Computed values

1. gas-phase protolysis Cu(dmap)2 + HCl → Cu(dmap)Cl + Hdmap, Hdmap: 1-dimethylamino-2-propanol, dmap: 1-dimethylamino-2-propoxide: ωB97X-D3(BJ) length of the reacting Cu–O bond in the first reactant 1.88 Å, Mayer bond order of the reacting Cu-O bond in the first reactant 1.17, Hirshfeld partial charge on the Cu atom of the first reactant 0.57 e, reacting H-Cl bond distance in reactant 2 1.28 Å, Mayer bond order of the second reactant's reacting hydrogen–chlorine bond 0.99